{"formula": "La2YBi2", "sg": "P4/mbm", "xc": "r2SCAN+rVV10", "DOS at the Fermi level [per eV per atom]": 0.62}
{"formula": "Cu3GeSe3S", "sg": "Cm", "xc": "r²SCAN", "abs(C_Q) for S [MHz]": 20.1, "highest-frequency S NQR line [MHz]": 10.0}
{"formula": "YCo2Al", "sg": "Pmma", "xc": "r²SCAN", "CIELAB lightness L*": 78, "CIELAB red-green coordinate a*": 3, "CIE 1976 b* coordinate": -2, "CIELAB chroma": 4}
{"formula": "V4O9", "sg": "C2/m", "xc": "r2SCAN+U", "elastic constant C11 [GPa]": 113, "elastic constant C12 [GPa]": 68.3, "elastic constant C13 [GPa]": 15.1, "elastic constant C22 [GPa]": 182, "elastic constant C23 [GPa]": 33.5, "elastic constant C33 [GPa]": 59.2}
{"formula": "Ag4MgF6", "sg": "P4/mnc", "xc": "r²SCAN", "average volume per atom [Å^3/atom]": 13.9}
{"formula": "Li4CoIrO6", "sg": "C2", "xc": "r2SCAN+U shifted to the HSE06 gap", "calculated blueshift of the absorption onset from the bandgap [eV]": 0.01, "E_onset (direct absorption, α = 10/μm) [eV]": 1.75, "direct contribution to the absorption coefficient at 589 nm [per μm]": 6.6, "maximum theoretical PV efficiency for a 0.5-micrometer-thick absorber (direct absorption only) [%]": 29.7}
{"formula": "HfVO4", "sg": "I4_1md", "xc": "r2SCAN+U", "electron eff. mass (ab plane) [m₀]": 2.8, "electron m* (∥ c) [m₀]": 7.6}
{"formula": "TlTbP2Se6", "sg": "P2_1", "xc": "r2SCAN+rVV10", "m_e* [m₀]": 1.40}
{"formula": "Y8InSb3Te4", "sg": "R-3m", "xc": "r2SCAN+rVV10", "plasma energy [eV]": 3.28, "√⟨v_F²⟩ [×10⁵ m/s]": 6.55, "bulk resistivity × electron mean free path [×10⁻¹⁶ Ω m²]": 30.4, "minimum plasma frequency [eV]": 3.24, "largest principal plasma frequency [eV]": 3.30, "ρλ along the most favorable axis [×10⁻¹⁶ Ω m²]": 30.0}
{"formula": "GaVF4", "sg": "C2/c", "xc": "r2SCAN+U", "m_e* [m₀]": 19.00}
{"formula": "Ra2CeAg5S6", "sg": "C2/m", "xc": "r²SCAN", "distance to the convex hull [meV per atom]": 0.0, "cohesive energy (E_coh) [eV/atom]": 4.00, "density ρ [g/cm^3]": 6.40, "DFT+SOC formation energy [eV/atom]": -1.213}
{"formula": "Hf3TiSb2P2", "sg": "P3m1", "xc": "r²SCAN", "average volume per atom [Å^3/atom]": 19.9}
{"formula": "GdHO", "sg": "F-43m", "xc": "r²SCAN", "magnetic moment per atom [Bohr magnetons per atom]": 0.00}
{"formula": "Fe6CoPd", "sg": "R-3m", "xc": "r²SCAN", "unscreened Drude plasma energy [eV]": 5.83, "lowest volume plasmon energy E_p [eV]": 8.63, "plasmonic figure of merit −ε′/ε″ at 633 nm": 0.19, "solar absorptivity of the opaque material [%]": 35, "T_vis of a 10 nm film [%]": 22, "spectral extent of optical hyperbolicity [eV]": 0.00}
{"formula": "Mg4RhPtSi2", "sg": "P-6m2", "xc": "r²SCAN", "average interband ε₂ between 800 and 2500 nm": 15}
{"formula": "LuMg3Rh4", "sg": "R-3m", "xc": "r²SCAN", "calculated electronic band gap [eV]": 0.00}
{"formula": "MgRh4ZnAl2", "sg": "P4/mmm", "xc": "r²SCAN", "electric field gradient (EFG) V_zz at zinc nuclei [×10²¹ V/m²]": 0.22, "Zn quadrupolar asymmetry parameter η_Q": 0.00, "abs(C_Q) for Zn [MHz]": 0.639, "highest-frequency Zn NQR line [MHz]": 0.192}
{"formula": "Cd(NH3)2F2", "sg": "C2/m", "xc": "r2SCAN+rVV10", "F 2p orbital occupancy per atom": 5.8, "centre of gravity of the occupied F 2p states with respect to the top of the valence band [eV]": -2.28}
{"formula": "Ni5V(PO4)6", "sg": "R3", "xc": "r2SCAN+U", "electric field gradient (EFG) V_zz at vanadium nuclei [×10²¹ V/m²]": 0.34, "V quadrupolar asymmetry parameter η_Q": 0.00, "abs(C_Q) for V [MHz]": 0.428, "highest-frequency V NQR line [MHz]": 0.092}
{"formula": "LiNpICl4", "sg": "C2/m", "xc": "r2SCAN+rVV10", "magnetic moment per atom [Bohr magnetons per atom]": 0.00}
{"formula": "K2LiSrBr5", "sg": "Cmc2_1", "xc": "r2SCAN+rVV10", "K 3p orbital occupancy per atom": 6.0, "centre of gravity of the occupied K 3p states with respect to the top of the valence band [eV]": -11.74, "Br 4p orbital occupancy per atom": 5.8, "centre of gravity of the occupied Br 4p states with respect to the top of the valence band [eV]": -1.05}
{"formula": "C19H19NS", "sg": "P2_1", "xc": "r2SCAN+rVV10", "formation enthalpy [eV/atom]": 0.02}
{"formula": "Rb3Pb2CeSe6", "sg": "C2/m", "xc": "r2SCAN+rVV10", "Rb 4p orbital occupancy per atom": 6.0, "DOS-weighted average of E − E_F over occupied Rb 4p states [eV]": -10.65, "Pb 6s orbital occupancy per atom": 1.9, "DOS-weighted average of E − E_F over occupied Pb 6s states [eV]": -6.86, "Pb 6p orbital occupancy per atom": 1.6, "Ce 5d orbital occupancy per atom": 2.1}
{"formula": "TiGeO4", "sg": "P2_1/c", "xc": "r²SCAN", "elastic constant C46 [GPa]": -40.7}